r²SCAN gives trigonal Sc2WRu3 [P-3m1] a L* value of 80, an a* of -1, a CIELAB b* of 1 and a CIE 1976 a,b chroma of 1.
r²SCAN predicts that orthorhombic Li2Ca7TlN2 [Cmmm] has a volume of 26.1 Å³ per atom.
r²SCAN predicts that monoclinic Ta12MoO33 [C2] has an E_form of -3.02 eV atom⁻¹.
r2SCAN+rVV10 gives C6H18FeHgN4S5Sb2 [P-1] an electric field gradient V_zz at Fe of 20.0 ×10²¹ V/m² and an electric field gradient asymmetry η at the iron nucleus of 0.41.
r²SCAN gives PdPtIn2 [P4/mmm] an unscreened Drude plasma energy of 7.59 eV, a lowest principal unscreened plasma frequency of 7.45 eV, a lowest plasmon energy of 11.52 eV, a Q_LSP (−ε′/ε″) at 633 nm of 0.38, a solar absorptance at zero transmittance of 31 % and a visible transmittance T_vis at a film thickness of 10 nm of 37 %.
r²SCAN predicts that tetragonal ScHfInAl [P4mm] has a scandium site moment of 0.36 μ_B.
r²SCAN gives trigonal NiRh3Ga2 [P-3m1] a closest Rh–Ga contact distance of 2.52 angstrom and a closest Ni–Rh contact distance of 2.58 angstrom.
r2SCAN+rVV10 gives tetragonal Cs2CaCdP2 [P-4m2] a mean Bader effective charge Q_B of Cs of 0.70 e, a mean Bader effective charge Q_B of Ca of 1.38 e, a mean Bader effective charge Q_B of Cd of 0.35 e and a mean Bader effective charge Q_B of P of -1.56 e.
r²SCAN predicts that Ti6C4As [Cmcm] has an As 4p PDOS per atom integrated over occupied states of 3.9 and a normalized first moment of the occupied As 4p projected density of states about E_F of -4.10 eV.
HSE06 predicts that monoclinic KThSb2Se6 [P21/c] has a calculated direct band gap of 1.51 eV, a calculated band gap with SOC of 1.09 eV and a calculated minimum direct band gap with spin-orbit coupling of 1.47 eV.
r²SCAN gives Pd6AuAl [P4/mmm] an unscreened plasma frequency of 5.44 eV, a Fermi velocity v_F (rms) of 4.43 ×10⁵ m/s, a ρλ of 8.97 ×10⁻¹⁶ Ω m², a lowest free-carrier plasma energy of 5.34 eV, a plasma frequency along the direction where it is highest of 5.48 eV and a resistivity × MFP along the best axis of 8.69 ×10⁻¹⁶ Ω m².
r²SCAN predicts that monoclinic Ta3NbC [C2/m] has an electric field gradient V_zz at Nb of 3.40 ×10²¹ V/m², an electric field gradient asymmetry η at the niobium nucleus of 0.06, a Nb NQCC (absolute value) of 26.3 MHz, a Nb NQR frequency ν_NQR (highest line) of 4.38 MHz, an electric field gradient V_zz at C of -0.96 ×10²¹ V/m² and an electric field gradient asymmetry η at the carbon nucleus of 0.13.